DFT results

| formula | symmetry | case | functional | remark | result | measured |
|---|---|---|---|---|---|---|
| fluorite-type SiO₂ | - | - | GGA-PBE | - | ΔH_f -1.47 eV/atom | SiO2 (low quartz (α-quartz), P3121): formation enthalpy -910.9 kJ/mol (298 K) |
| NbMo | R3̄m | - | MACE-MPA-0 (machine-learned potential) | - | shear modulus (VRH average) 72.69 GPa; E_VRH 198.8 GPa; frequency of the highest optical mode at Γ in the computed cell 249.9 cm⁻¹; ΔE vs. Cmmm order -3.306 meV/atom; ν_VRH 0.368; longitudinal wave velocity of the polycrystalline aggregate 6.101 km/s | - |
| 1T-VSe2 | P-3m1 | - | GGA-PBE | doubtful: it includes the strain energy of another functional's geometry | ΔH_f -0.69 eV/atom | - |
| Cd₂SSe | - | 2D sheet | HSE03 | - | computed E_g^dir 2.545 eV | - |
| PtIrSi₂ | P2₁/m | - | SevenNet-l3i5 (machine-learned potential) | without LO-TO splitting | highest optical phonon frequency at Γ 399 cm⁻¹ | - |
| CoMg2 | P-3m1 | - | r²SCAN | doubtful: it includes the strain energy of another functional's geometry | ΔH_f 0.22 eV/atom | - |
| Sr₂TiRuO₆ | I4/m | - | GGA-PBE | - | unit cell dimension a 5.566 Å; lattice parameter c 7.913 Å; ρ 5.693 g/cc; mean NN distance 2.107 Å | - |
| CsPbI₃ | P4/mbm | (001)-plane biaxial strain: -4.5%, cell clamped out of plane | GGA-PBEsol | - | mean NN distance 3.215 Å; shortest Pb–X distance (X in the first shell) 3.052 Å; longest Pb bond length in the first coordination shell 3.185 Å | - |
| MgZn₃S₄ | Pm | uniaxial ε_[010] = +2.4%, ε_⊥ = 0 | RPBE | - | strain energy E_s 3.668 meV/atom; uniaxial stress (tension positive) 2.144 GPa | - |
| InGaSe₂ | P6̄m2 | - | vdW-DF-cx | - | ΔH_f -0.53 eV/atom | - |
| SnSi₂O₆ | C2 | - | GGA-PBE | - | average volume per atom 14.9 Å³ per atom | - |
| BaHgSe₂ | R3̄m | - | SevenNet-l3i5 (machine-learned potential) | - | elastic stiffness constant C44 1.47 GPa | - |
| In6AlAs4Sb3 | Imm2 | -1% biaxial strain in the (001) plane | LDA | - | longest In bond length in the first coordination shell 2.758 Å; ε_zz (z normal to the (001) plane) 1.137 % | - |
| Cs4BiTaCl12 | R-3m | - | WC | doubtful | conduction-band effective mass 4.19 m_0 | - |
| TiPt3Si3Ge | Pm | +2% uniaxial strain along [010] | GGA-PBE | - | unit cell dimension a 5.552 Å; lattice parameter b 3.702 Å; lattice parameter c 6.257 Å; ρ 10.20 g/cc; mean NN distance 2.467 Å; shortest Pt–X distance (X in the first shell) 2.417 Å | - |
| Mo₂S₃Se | Pmc2₁ | - | r2SCAN+rVV10 | doubtful: it includes the strain energy of another functional's geometry | ΔE vs. Pmm2 order -2.013 meV/atom | - |
| B₃Al₂Sb₅ | C2 | - | r²SCAN | - | ΔH_f 0.19 eV/atom | - |
| Pb3GeTeSe3 | Cm | - | r²SCAN | without LO-TO splitting | highest optical phonon frequency at Γ 187 cm⁻¹ | - |
| PtNi₄ | R3̄m | -1% (0001) biaxial strain | GGA-PBE | - | net magnetization 0.60 μ_B/atom | - |
| WMo3S5Se3 | Cm | - | GFN1-xTB (tight binding) | - | harmonic mean of the directional hole effective masses 1.427 m_0 | - |
| Nb4AlTe8 | F-43m | -3% biaxial strain in the (111) plane | optB88-vdW | - | DOS near E_F (about ±0.4 eV) 0.497 states/eV per atom; strain energy E_s 7.488 meV/atom; ⟨σ_∥⟩ (tension positive) -2.885 GPa | - |
| HgZnF₄ | Cmmm | - | SevenNet-0 (machine-learned potential) | - | ΔH_f -1.81 eV/atom | - |
| Sc₃GaO₆ | R32 | R32 chemical order, 50% hetero-pairs | GGA-PBE | - | ΔE vs. R3 order 6.188 meV/atom | - |
| CaSnZr2O6 | P4/mmm | - | GGA-PBE | - | computed band gap 2.71 eV | - |